Calculated properties

F atom elimination from ZrFCl<sub>3</sub> upon gas-phase electron capture to leave the ZrCl<sub>3</sub>⁻ anion was studied in r2SCAN-D4//ωB97X-D3(BJ) (remark: not checked against measurements; a ground state's spin is unsure), where its thermochemical reaction threshold ΔE(0 K) equals 5.25 eV.
Within r2SCAN+rVV10, SiMe3(NHSiMe3) adsorbed on bare monoclinic HfO2(-111) (coverage 0.76 per nm², reacted: split into SiC3H9 (on O) and SiC3H10N (on Hf), 1 Si-N bond opened) (remark: not checked against measurements; other products may be lower) is found to have an E<sub>ads</sub> for reactive adsorption from the gas phase (negative if exothermic) of -2.40 eV.
An O atom (bonded to 3 In at 2.08 to 2.11 Å) in indium gallium oxide (amorphous, 2 In per 1 Ga) (quenched, defect-free, sample ID 2) was studied in HSE06 on r2SCAN geometries (remark: such values missed their lab check; a learned potential made the glass), where its ¹⁷O quadrupole coupling C_Q (eQV_zz/h) equals 4.45 MHz.
a single Ru adatom on Ru(10-10) was studied in transition-state theory on RPBE with PBEsol's prefactor (remark: the same calculation in r2SCAN+rVV10 missed its lab check on barriers; functionals disagree on its spin; the slab's magnetism may be an artefact), where its k<sub>hop</sub> per path along the easiest direction (T = 25 °C) equals 26000 s⁻¹, its k<sub>hop</sub> per path along the easiest direction (T = 100 °C) equals 1.3e+06 s⁻¹, its k<sub>hop</sub> per path along the easiest direction (T = 250 °C) equals 1.2e+08 s⁻¹ and its k<sub>hop</sub> per path along the easiest direction (T = 400 °C) equals 1.4e+09 s⁻¹.
Ru on Mo's site in MoC (P-6m2) was studied in PBEsol on r2SCAN geometries (remark: not checked against measurements), where its Ru impurity formation energy, referenced to bulk Ru and bulk Mo equals 0.93 eV.
Within a mean-field microkinetic model on RPBE//rev-vdW-DF2 (worse than guessing on published processes), thermal atomic layer deposition of IrSi from sequential IrCl(CO)<sub>3</sub> and SiH<sub>3</sub>Cl pulses on the silicon-terminated IrSi(011) surface (lattice parameters b < a < c) (doses: 10 Pa for 2 s then 100 Pa for 10 s, with 5 s purges) (remark: this model missed its lab check; growth from the precursor alone may be false; the model has no sink for the precursor's carbon, so any that stays limits growth; some by-products' volatility is assumed; self-limited growth; the amount may depend on the film's assumed reach) is found to have a net growth per cycle (GPC) of Ir at 400 °C of 22 atoms/nm² and a net growth per cycle (GPC) of Si at 400 °C of 22 atoms/nm².
An Au-on-Si substitution in β-Si<sub>3</sub>N<sub>4</sub> (charge -2, spin 1/2, about C1 symmetry, nucleus: N with 2 Si at 1.66 to 1.67 Å and 1 Au at 2.09 Å, 2.09 Å from the atom with the most spin) was studied in HSE06, where its ¹⁴N A-tensor eigenvalue of smallest magnitude equals 39.4 MHz, its principal component of A(¹⁴N) with the second-largest magnitude equals 40.0 MHz, its largest-magnitude principal component of the nitrogen-14 hyperfine interaction equals 78.6 MHz and its core-polarization contribution to the ¹⁴N isotropic hyperfine coupling constant equals -12.4 MHz.
HF2⁻-mediated Si–N bond breaking in the Si(NH2)3-NHSi(OH)3 cluster model of silicon nitride in water (3 extra explicit H2O, [etchant] = 1 M, associative pathway) was studied in r2SCAN-D4/SMD//B3LYP-D4 (remark: this method missed its lab check), where its relative Gibbs energy of the pre-reactive complex (25 °C, separated reactants as zero) equals -14.0 kJ/mol, its first transition-state free energy referenced to the reactants at infinite separation (silicon–fluorine bond formation, 25 °C) equals 11.3 kJ/mol, its Gibbs free energy of the first intermediate (adduct) relative to the separated reactants at 25 °C equals -35.1 kJ/mol, its G<sub>rel</sub> of the 2nd TS (2 H transfers, T = 25 °C, zero at isolated reactants) equals 1.4 kJ/mol, its G(INT2, adduct) − G(separated reactants) at 25 °C equals -29.8 kJ/mol and its G<sub>rel</sub> of the 3rd TS (H transfer, T = 25 °C, zero at separated reactants) equals -18.6 kJ/mol.
Within transition-state theory on optB88-vdW//r2SCAN+rVV10, the reaction Ru(EtCp)(dmpd) → Ru(EtCp)* + dmpd* (Ru(EtCp)(dmpd) = (2,4-dimethylpentadienyl)(ethylcyclopentadienyl)ruthenium) at a full inhibitor layer of bis(dimethylamino)dimethylsilane (bound by SiMe2(NMe2)2 → SiC4H12N* + C2H6N*; 1.1 per nm²), less one molecule per cell, on clean TiN(100) (surface cell area 1.78 nm², p = 10 Pa) (remark: not checked against measurements; from a constrained structure, not a true saddle; its electronic state is in doubt; with estimated vibrations) is found to have a log10(net TOF / s⁻¹) at 150 °C, without competing reactions of -15.5, a log10(net TOF / s⁻¹) at 250 °C, without competing reactions of -12.8 and a log10(net TOF / s⁻¹) at 350 °C, without competing reactions of -10.9.
A free-standing 1.09 nm thick (110) film of Ir (Fm-3m) (8-atomic-layer slab, ordered F adsorption on the top side at a coverage of 9.5 × 10¹⁴ atoms/cm², conduction along [1-10] at 300 K) was studied in PBEsol + non-self-consistent spin-orbit coupling on rescaled r2SCAN geometries (remark: not checked against measurements; functionals differ widely on its moments), where its Sharvin conductance per unit width equals 17.9 G₀/nm, its area-normalized ballistic conductance equals 1.28 ×10¹⁵ S/m², its per-area ballistic conductance ratio (G/A)/(G/A)_bulk equals 0.659 and its (σ/τ)/(σ/τ)_bulk at equal constant τ equals 0.454.
A Zn atom (neighbours O at 1.93, 1.94 and 2.03 Å; nearest metal Ga at 2.64 Å; 3.05 Å from the defect) at an O vacancy holding one H (charge 0; as H on metal; the missing O was bonded to 2 Ga and 1 Zn; nearest metals Ga at 1.9 Å, Ga at 2.0 Å, Zn at 2.1 Å, Ga at 2.6 Å and Zn at 3.1 Å) in gallium zinc oxide (amorphous, 2 Ga per 1 Zn) was studied in r2SCAN (remark: not checked against measurements; a learned potential made the glass; the isotropic part lacks core polarization; this form is never the stable one in HSE06), where its isotropic part of the ⁶⁷Zn hyperfine interaction equals 179 MHz, its ⁶⁷Zn hyperfine coupling A<sub>xx</sub> (smallest-magnitude principal value) equals 167 MHz, its intermediate-magnitude ⁶⁷Zn A-tensor principal component equals 171 MHz and its largest-magnitude ⁶⁷Zn A-tensor principal component equals 198 MHz.
Within binary-encounter-Bethe (BEB) theory on Hartree-Fock orbitals with an ωB97M-V threshold, gaseous Sn(SiH3)3 (name: tris(silyl)tin) (remark: not checked against measurements) is found to have a total electron impact ionisation cross-section at 8 eV of 0.146 Å², a total electron impact ionisation cross-section at 10 eV of 0.670 Å², a total electron impact ionisation cross-section at 12 eV of 1.93 Å², a total electron impact ionisation cross-section at 15 eV of 4.46 Å², a total electron impact ionisation cross-section at 20 eV of 9.04 Å² and a total electron impact ionisation cross-section at 30 eV of 14.8 Å².
One CH4 molecule in a-SiN:H with 20 at.% H (Si<sub>44</sub>N<sub>62</sub>H<sub>26</sub> model) (most stable site in a single supercell, center 1.91 Å from the nearest unperturbed host atom, shortest guest–host distance d(H–H) = 1.91 Å, static) was studied in r2SCAN+rVV10 (remark: the glass is a bond-switching model), where its net Bader charge on the molecule equals -0.02 e, its longest molecular bond length equals 1.091 Å, its displacement of the most displaced atom of the amorphous host equals 0.47 Å and its glass-network distortion energy ΔE<sub>dist</sub> equals 0.22 eV.
Within LDA, the polar Pca2₁ phase of HfO<sub>2</sub> with 6.25 cat.% Ce ((001) layer under equibiaxial strain of +2%, one Hf<sub>30</sub>Ce<sub>2</sub>O<sub>64</sub> special quasi-random cell, domain-wall-free switching with interchange of spacer and polar sublayers) (remark: not checked against measurements) is found to have a polarisation switching barrier of 24.8 meV per formula unit, an energy offset of the reversed-polarization state from the starting state, without dopant migration of 0.0 meV per formula unit and a spontaneous polarization P<sub>s</sub> (half the switched charge along c) of 48.1 μC/cm2.
Within HSE06, a-Hf<sub>0.5</sub>Zr<sub>0.5</sub>O<sub>2</sub>/a-SiO<sub>2</sub> interface with a nearby oxygen vacancy (3-coordinated site (all Zr) in amorphous Hf<sub>0.5</sub>Zr<sub>0.5</sub>O<sub>2</sub>, 5.6 Å away from interface 1) (remark: one site in one model; not converged with the cell's size; this method missed its lab check) is found to have a Hubbard U of the defect level, U_eff, with q = 0 as the middle charge state of 0.28 eV and a Hubbard U of the defect level, U_eff, with q = -1 as the middle charge state of 0.13 eV.
Within rev-vdW-DF2, the reaction Ta(CH3O)5(g) + 4 [Al(N(CH3)2)3]2(g) → Al3Ta(s) + 5 Al(N(CH3)2)2(CH3O)(g) + 14 CH3NCH2(g) + 7 H2(g) (remark: this method missed its lab check, putting depositions too far uphill) is found to have an electronic energy change of the reaction, ΔE of 26.79 eV, a reaction free energy at 200 °C with each gas at 1 bar of 7.56 eV, a reaction free energy at 300 °C with each gas at 1 bar of 4.13 eV and a reaction free energy at 400 °C with each gas at 1 bar of 0.69 eV.